| Compound | Symmetry | System | Theory | Remark | Result |
|---|---|---|---|---|---|
| thermal atomic layer deposition of nickel on Ni(111) from bis(cyclopentadienyl)nickel and then N2O | - | doses: 10 Pa for 2 s then 100 Pa for 10 s, with 5 s purges | a mean-field microkinetic model on rev-vdW-DF2 (worse than guessing on published processes) | this model missed its lab check; may miss an oxide, with no Hubbard U; the model has no sink for the precursor's carbon, so any that stays limits growth; no growth of Ni, with solid C favoured; that may be false, as this functional puts deposition too far uphill | net GPC (Ni, 100 °C) 0.00 atoms/nm²; net GPC (Ni, 200 °C) 0.00 atoms/nm² |
| an O vacancy with added N near the interface of monoclinic HfO2(001) on amorphous SiO2 | - | 0.7 Å into the monoclinic HfO2 from interface 1 | DFT-HSE06 | one site in one model; shallow levels aren't counted; includes a wider rearrangement of the stack; probably a metastable form; a more oxidized form may be more stable | charge state of lowest formation energy, Fermi level at the CBM of monoclinic HfO2 -1 e |
| amorphous gallium zinc oxide with an atomic Ga:Zn ratio of 1:1 | - | O atom (bonded to 2 Ga and 2 Zn at 1.92 to 2.35 Å), sample 5, generated by quenching, no defect introduced | HSE06 on r2SCAN geometries | such values missed their lab check; a learned potential made the glass | ¹⁷O quadrupole coupling C_Q (eQV_zz/h) -2.28 MHz |
| reaction of gaseous Cu(iPr-amd) with AlI3 to give CuI and Al(iPr-amd)I2 | - | iPr-amd: N,N'-diisopropylacetamidinate | ωB97M-V//ωB97X-D3(BJ) | not checked against measurements | enthalpy change of the reaction at 298 K -203.2 kJ/mol; reaction Gibbs energy ΔrG at 100 °C and 1 bar -193.7 kJ/mol; reaction Gibbs energy ΔrG at 200 °C and 1 bar -190.7 kJ/mol; reaction Gibbs energy ΔrG at 300 °C and 1 bar -187.6 kJ/mol; reaction Gibbs energy ΔrG at 400 °C and 1 bar -184.4 kJ/mol |
| C6H8 (1,3-cyclohexadiene) adlayer on Ir(100) | - | 1.86 nm² cell, chd: 1,3-cyclohexadiene | rev-vdW-DF2 | not checked against measurements | average adsorption energy per adsorbate at a coverage of 0.5 nm⁻² (negative if bound) -3.01 eV; average adsorption energy per adsorbate at a coverage of 1.1 nm⁻² (negative if bound) -2.98 eV; average adsorption energy per adsorbate at a coverage of 1.6 nm⁻² (negative if bound) -2.95 eV; average adsorption energy per adsorbate at a coverage of 2.1 nm⁻² (negative if bound) -2.94 eV; average adsorption energy per adsorbate at a coverage of 2.7 nm⁻² (negative if bound) -2.85 eV |
| hydroxylated α-Al2O3(0001), with 15.3 bridging OH per nm² | - | I atom (bonded to In; accepting 2 H bonds from O; one of 3 alike) of intact adsorbed InI3, coverage 0.73 per nm² | PBEsol ΔSCF on r2SCAN+rVV10 geometries | not checked against measurements | I 3d5/2 XPS chemical shift referenced to the I atom bonded to In in the free InI3 molecule -3.02 eV |
| copper | Fm-3m | Mg impurity on the (100) surface, unreconstructed vicinal (9 -1 1) surface, steps along [011], terrace width 11.4 Å, one Mg per 7.6 Å of step length, Mg adatom at a terrace site | DFT-PBEsol | - | height relative to the unrelaxed terrace 1.88 angstrom; minimum Mg-Cu distance 2.60 angstrom |
| CH3CH2I* dissociation to CH3CHI* + H* on Cl/Mo(110) with 8.9 Cl atoms/nm² | - | slab area 1.12 × 10⁻¹⁴ cm² per cell | harmonic transition-state theory on r2SCAN+rVV10//rev-vdW-DF2 | the same calculation in rev-vdW-DF2 missed its lab check on clean surfaces' barriers; the layer rearranges into a higher form than its reference, and a lower one may exist | log10(k1/s⁻¹), forward step, T = 200 °C -6.1; log10(k1/s⁻¹), forward step, T = 300 °C -2.9; log10(k1/s⁻¹), forward step, T = 400 °C -0.7; log10 kb (s⁻¹ per site, unit coverages) at 300 °C 8.6; log₁₀ of the reaction probability per gas-surface collision at 300 °C, without blocking by the layer -16.2 |
| gas-phase dissociation Zn(NMe2)⁺ → Zn + NMe2⁺ (rearranged) | - | - | ωB97M-V//ωB97X-D3(BJ) | not checked against measurements; the ion is at best metastable | dissociation energy at 0 K -1.19 eV |
| clean Co(0001) | - | Cl atom (in Cl4W; bonded to W, and to Co of the surface; one of 3 alike) of the adsorbed product of the step WCl5 → WCl4* + Cl*, surface coverage 1.19 nm⁻² | r2SCAN ΔSCF on r2SCAN+rVV10 geometries | its lab check passed, but had no case like this; the program warned about the relaxation's electronic state; the product may have lower forms | binding energy of the Cl 2p3/2 photoemission line (zero at the Fermi level, calibrated using one measured line) 198.60 eV |
| Hf0.5Zr0.5O2 + 3.12 at.% Ba (cation basis), orthorhombic Pbca, antipolar, with 1.56% of O sites empty to balance the dopant charge | - | lattice-matched to the polar phase's (001) plane under 0% biaxial strain, own minimum-energy orientation, cation disorder from a single Zr16Hf15BaO63 SQS | DFT-r2SCAN | not checked against measurements | relative energy with respect to the ferroelectric Pca2_1 film -13.4 meV per formula unit |
| clean GaAs(111)B-2×2 | - | reaction HCl(g) → Cl* + H* (dissociative adsorption) at two atoms of one trimer (bare As and bare As), 1.66 nm² cell | r2SCAN+rVV10 | this method missed its lab check on barriers; a lower path may exist | activation energy from the adsorbed state 1.39 eV; ΔE‡ measured from the infinitely separated reactants 1.06 eV; barrier for the reverse reaction 0.04 eV |
| reaction of Hf(CH3O)* with H* forming Hf* and CH3OH* on Hf/N-terminated HfN(100) | - | - | rev-vdW-DF2 | this method missed its lab check; the saddle is only one stage's, and another may be higher; DFT didn't follow the whole path | activation barrier with respect to the separately adsorbed reactants 2.58 eV |
| one Na atom on free-standing pristine monolayer 1H-WSe2, at 2% biaxial tension | - | - | RPBE on r2SCAN+rVV10 geometries | not checked against measurements | energy barrier for passing through the monolayer from the landing site 5.16 eV |
| amorphous In-Ga oxide (In:Ga = 1:5) | - | Ga atom (bonded to 5 O; to 4 O without the defect; 2.76 Å from the defect) at an O vacancy (charge +2; the missing O was bonded to 3 Ga; nearest metals Ga at 1.9 Å, Ga at 2.2 Å, Ga at 2.8 Å, Ga at 3.0 Å and Ga at 3.3 Å) | HSE06 on r2SCAN geometries | such values missed their lab check; a learned potential made the glass; includes a lasting rearrangement of the glass | ⁷¹Ga quadrupolar coupling constant C_Q 28.3 MHz |
| amorphous indium gallium oxide with an atomic In:Ga ratio of 1:2 | - | H atom (of a hydroxyl; nearest O at 0.970 and 1.94 Å; its O has In at 2.18 Å (which has 5 O), In at 2.21 Å (5 O)) at interstitial H (charge -1; as a hydroxyl; nearest metals Ga at 2.3 Å, In at 2.5 Å, In at 2.5 Å, In at 2.8 Å and Ga at 3.1 Å) | LAK on r2SCAN geometries | such values missed their lab check, which had only other elements; a learned potential made the glass; metals trap two of the electrons, and in HSE06 such forms are almost never as stable as charge +1; includes a lasting rearrangement of the glass | electric quadrupole coupling constant C_Q of the ²H nucleus 0.274 MHz; quadrupolar asymmetry 0.12 |